Ti17PbO18 [#160]
functional: DFT (PBEsol)
DOS within ~0.4 eV of EF: 0.226 states/eV per atom

Sc12GaAl3 [P4/mmm], Mn substituting for Sc (site 3 of 5), 1 in 24
functional: r2SCAN meta-GGA
remark: doubtful
substitution energy: -0.45 eV

indium [#176], (11-20) surface plane, t_film = 8.8 Å
functional: HSE06 hybrid DFT
remark: doubtful
DOS within ~0.2 eV of EF: 0.341 states/eV per atom

Pd5AuAl6 [#10]
functional: DFT-LDA
DOS within ~0.4 eV of EF: 0.273 states/eV per atom

Fe3CoPt4 [#123], (1 1 0) surface plane, t_film = 7.6 Å
functional: DFT (PBEsol)
calculated band gap: 0.00 eV

Ti5Ge3N [#193]
functional: DFT (PBEsol)
DOS within ~0.4 eV of EF: 0.578 states/eV per atom

HfZrVN3 [#44], (0 1 0) surface plane, t_film = 4.4 Å
functional: r2SCAN meta-GGA
surface energy σ: 1.57 J m⁻²

Ga7As4Sb3 [#8], point defect V_Sb^× (site 3 of 3), 28-atom simulation cell
functional: r2SCAN meta-GGA
mean outward NN displacement Δr around the defect: -0.144 Å
largest displacement of a host atom: 0.645 Å

Ca2Pd3 [#127], (1 0 0) surface plane, t_film = 10.5 Å
functional: r²SCAN+rVV10+SOC
DOS within ~0.2 eV of EF: 0.367 states/eV per atom

Sn2F3Cl [P213], neutral Cl vacancy, 24-atom cell
functional: RS-DDH
calculated largest energy gap near the Fermi level: 3.343 eV
calculated HOMO-LUMO energy gap ΔEHL: 1.097 eV
net spin magnetisation per cell: 0.999 μB
largest local magnetic moment (spin contribution): 0.067 μB

LaRh2P2 [#139], (1 0 0) surface plane, t_film = 4.1 Å
functional: PET-OMAD-S (machine-learned potential)
surface energy σ: 1.36 J m⁻²

Mn5B2Ge [#69], point defect V_Ge^×, 32-atom simulation cell
functional: DFT (PBEsol)
DOS within ~0.4 eV of EF: 0.901 states/eV per atom
spin polarization ratio near the Fermi energy: 25.50 %
net spin magnetisation per cell: 29.7 μB
largest local magnetic moment (spin contribution): 1.730 μB

In2Ga4P3As3 [P1], Mg substituting for In (next to 2 As and 2 P), 1 in 4
functional: r²SCAN+SOC
remark: doubtful: it includes the strain energy of another functional's geometry
substitution energy: -0.06 eV

ordered Sc0.5Al0.5N [#160], point defect V_Sc^× (site 1 of 2), 32-atom supercell, referenced to the pure elements
functional: AM05
remark: doubtful: it includes the strain energy of another functional's geometry
E_form: 9.61 eV

SrCuGe [#129], point defect Ni_Cu, 1/8 substitution
functional: DFT-LDA
DOS within ~0.4 eV of EF: 0.563 states/eV per atom

SrY2Ni4Ga2 [#12]
functional: HSE06 hybrid DFT
DOS within ~0.4 eV of EF: 0.481 states/eV per atom

silver metagermanate [#36], (1 0 0) surface plane, t_film = 4.8 Å
functional: HSE06 hybrid DFT
surface energy σ: 0.31 J m⁻²

GaAl3PSb3 [R3m], (11-20) surface, 4.2 Å film
functional: HSE03+SOC
remark: doubtful: this k-mesh is coarse for a metal
ionization energy: 5.60 eV

Sr2ScSbO6 [#12], point defect Bi_Sb, 1/4 substitution
functional: WC
remark: doubtful: it includes the strain energy of another functional's geometry
substitution energy: 2.66 eV

TaMo3C2N2 [#187], (11-20) surface plane, t_film = 4.3 Å
functional: optB88-vdW
calculated band gap: 0.00 eV

Ca5CoO6 [#12]
functional: DFT-LDA
largest local magnetic moment (spin contribution): 2.530 μB

Fe2Pt9Au [P4/mmm], Al substituting for Pt (site 3 of 4), 1 in 36
functional: PET-OMat-S (machine-learned potential)
substitution energy: -2.07 eV

Fe2Ni3Cu [#123]
functional: HSE06 hybrid DFT
DOS within ~0.2 eV of EF: 0.434 states/eV per atom
spin polarization ratio near the Fermi energy: -57.32 %
largest local magnetic moment (spin contribution): 3.228 μB

CoCu6Al3 [#156], point defect Li_Cu (site 5 of 6), 16.7% Li doping
functional: LDA+SOC
DOS within ~0.4 eV of EF: 0.472 states/eV per atom
net spin magnetisation per cell: 0.849 μB
largest local magnetic moment (spin contribution): 0.843 μB
maximum magnitude of the site-projected orbital moment: 0.075 μB

Hf2NiC [#63], (1 1 0) surface plane, t_film = 9.8 Å
functional: r2SCAN meta-GGA
surface energy σ: 2.70 J m⁻²

Al8Si [#139], point defect Cd_Al (next to 10 Al and 2 Si), 1/64 substitution
functional: HSEsol
DOS within ~0.4 eV of EF: 0.360 states/eV per atom

PdPt2CoNi [#99]
functional: DFT (PBEsol)
net spin moment: 0.71 μB/atom

SrAl, (10-10) film, about 12 Å thick, with Ga for the outermost Al
functional: r2SCAN meta-GGA
electron work function: 2.70 eV

CaAg2In5 [Immm], Zn substituting for Ag, 1 in 6
functional: vdW-DF-cx
remark: doubtful: it includes the strain energy of another functional's geometry
substitution energy: 0.20 eV

Cu2BSe3 [#36], (1 0 0) surface plane, t_film = 5.5 Å
functional: BEEF-vdW
DOS within ~0.2 eV of EF: 0.697 states/eV per atom

Ta3NbNi8Cu4 [Fmm2]
functional: DFT (PBEsol)
formation energy from the elements: -0.23 eV/atom

MgZnPbMnO6 [R3]
functional: r2SCAN meta-GGA
remark: doubtful: it includes the strain energy of another functional's geometry
formation energy from the elements: -1.77 eV/atom